NaSi₆N₄ (space group Cc); DFT (r2SCAN); atomic volume 13.6 Å³ per atom
BaSc8Zr31 (space group P-6m2); DFT (r2SCAN); atomic volume 24.0 Å³ per atom